Simulation summary

We ran PBEsol+SOC on Mg3In in P63/mmc and found that its N(E) within ~0.4 eV of E_F is 0.424 states/eV per atom.
When In8Te2Se3S3 in Cm is calculated with rVV10, the E_form is -0.46 eV/atom.
We ran PBEsol on the (1 1 0) TiRu5Si4 surface in P4/mmm (d_slab = 4.2 Å) and found that its E_surf is 2.24 J/m².
We ran HSE12 on the (0 0 1) BaSn2O3 surface in Imma (d_slab = 5.1 Å) and found that its theoretical smallest direct gap is 2.369 eV.
We ran HISS on IrCoGa2 in P4/mmm and found that its magnetic moment is 0.27 μB per atom.
When the (0 1 0) TaNbMoP3 surface in Cm (d_slab = 8.2 Å) is calculated with PBEsol, the N(E) within ~0.2 eV of E_F is 0.718 states/eV per atom.
When the (10-10) surface of Sr2MgS3 in P-3m1 (10.5 Å film) is calculated with HSE06, the mean nearest-neighbour distance is 2.665 angstrom, the slab thickness d between the centres of the outermost atoms is 9.404 angstrom and the separation of the closest pair of atoms is 2.418 angstrom.
We ran HSE06 on a niobium atom occupying a copper lattice site in L12 PdCu3 (substituted fraction x = 1/24) (remark: doubtful: it includes the strain energy of another functional's geometry) and found that its energy of substitution is 0.10 eV.